Calculated properties

We ran DFT (PBEsol) on Sr2InO3H in I4mm, no. 107 and found that its formation energy per atom is -1.90 eV/atom.